Simulation summary

MnBiVO₅ (P1), Cr on the Mn site, 1 in 4; GGA-PBEsol; substitution energy -0.1 eV